Formula & Space group & System & Method & Remark & Axial ⁶¹Ni hyperfine coupling b (A∥ = a + 2b) [MHz] \\
\hline
monoclinic HfO2 & P21/c & Ni on Hf's site, charge +1, spin 1/2, about C1 symmetry, nucleus: Ni with 6 O at 1.84 to 2.06 Å, part of the defect, 1.95 Å from the atom with the most spin & DD-PBE0 on HSE06 geometries & transition-metal guests' couplings missed their lab check; a lower, rearranged state exists; the ground state is unsure; the orbital term is left out, and may be large & -1.19 \\